r²SCAN+U gives orthorhombic FrEuI$_{3}$ [Cmcm, No. 63] a Curie Weiss temperature of -2.6 K.